Calculations on the zinc tin sulfide Zn<sub>2</sub>SnS<sub>4</sub> in I-42m, tetragonal with r2SCAN meta-GGA yield a density of 3.98 g/cm^3, an energy relative to competing phases of 42 meV/atom and an E<sub>coh</sub> of 3.28 eV atom⁻¹. Calculations on the sodium actinium selenide NaAc<sub>3</sub>Se<sub>4</sub> in Pm-3m, cubic with r2SCAN+rVV10 yield a density of 6.94 g/cm^3, an energy relative to competing phases of -13 meV/atom, an E<sub>coh</sub> of 5.03 eV atom⁻¹ and a density of states at the Fermi energy of 0.26 per eV per atom. With r2SCAN+U, we obtain for CrLi<sub>4</sub>Cl<sub>6</sub>F in R3, rhombohedral a density of 2.09 g/cm^3 and an energy relative to competing phases of 46 meV/atom. With r2SCAN+U, we obtain for the lanthanum magnesium molybdenum oxide La<sub>4</sub>MgMo<sub>2</sub>O<sub>12</sub> in P-1, triclinic a density of 6.66 g/cm^3 and an energy relative to competing phases of 21 meV/atom.